Calculations on tBuOH adsorbed on bare Mo(110) (molecularly adsorbed at 0.89 per nm²) with rev-vdW-DF2 yield a minimum O-Mo distance between adsorbate O and surface Mo of 2.36 Å.